Computed values

formula & symmetry & method & net moment [μB per atom] \\
\hline
CsNaS & P4/nmm & r2SCAN+rVV10 & 0.00 \\